DFT results

Crystal; System; Method; Remark; Result
reaction Ru(CH2CHCHCH2)(PhEt)* → Ru(cyclo[C(CHCH3)CHCHCHCHCH])(CH2CHCHCH2)* + H* on Ru(0001) precovered with 7.5 O per nm²; 1.59 nm² cell, PhEt: ethylbenzene; rev-vdW-DF2; this method missed its lab check on clean surfaces' barriers; "saddle-point energy with respect to the gaseous reactant -2.10 eV; transition-state energy relative to that on the clean surface, both referenced to the gas phase 0.83 eV"
MoF6(ads) → MoF5(ads) + F(ads) on Mo(321) at an O precoverage of 10.8 nm⁻²; simulation cell of 1.11 nm² in the surface plane; rev-vdW-DF2; "this method missed its lab check on clean surfaces' barriers; the layer rearranges into a higher form than its reference, and a lower one may exist; further bonds break past the saddle"; saddle-point energy with respect to the gaseous reactant -1.36 eV